* type-II clathrate Na3Si17: revTPSS E_form -0.03 eV/atom
* orthorhombic Sb2Se3 (space group Pnma): PBE0 E_form -0.27 eV/atom; vs lab value: formation enthalpy = -30.5 kcal/mol (298 K, high-temperature calorimetry)